Compound	Space group	Case	Functional	Result
monoclinic FeCo$_{3}$B$_{4}$(210) surface	Pm, monoclinic	slab: large	r2SCAN	adsorption energy of H2O by r2SCAN -0.66 eV; adsorption energy of NH3 by r2SCAN -1.05 eV; adsorption energy of H2O less that of NH3 by r2SCAN 0.39 eV
tetragonal Ta$_{2}$Pt	P4/nmm, tetragonal	-	r2SCAN	shear modulus 78 GPa; Young's modulus 210 GPa
rhombohedral Sn$_{2}$AsTe	R-3m, rhombohedral	-	r²SCAN+rVV10	volume 28 Å³/atom
hexagonal NaHf$_{3}$N$_{4}$	P6$_{3}$mc, hexagonal	-	r2SCAN	bulk modulus 165 GPa
trigonal Zr$_{3}$Ni$_{5}$Pd$_{4}$	P-3m1, trigonal	-	r2SCAN	volume 14 Å³/atom
Cs2Y2OF6	Immm	(001) surface	HSE06, as a correction to r²SCAN	ionisation energy by HSE06 at the most stable face 5.94 eV; electron affinity by HSE06 0.13 eV
orthorhombic PaVO$_{5}$	Pbcm, orthorhombic	-	PBEsol	density 6.46 g/cm³; energy above competing phases -20 meV/atom
Sr3PtHf2O9	P21/c	-	r2SCAN	formation energy -3.0 eV/atom